First-principles data

* KPbHS2 (space group R3m): r²SCAN+rVV10 atomic volume 24.1 Å³ per atom
* tetragonal AcLaO2Te (space group I4mm, tetragonal): r2SCAN conduction-band effective mass 0.67 mₑ
* tetragonal C2FeSc (space group P4/nmm, tetragonal): PBEsol crystal density 5.23 g/cm³, density of states at the Fermi energy 0.45 per eV per atom
* cubic Br3Cl4GaTe (space group P213, cubic): r²SCAN+D4 ΔHf -0.88 eV per atom